Calculated properties

ZrAl7 [Fm-3m]
functional: DFT-PBEsol
remark: doubtful
average DOS within approximately ±0.2 eV of the Fermi level: 0.586 states/eV per atom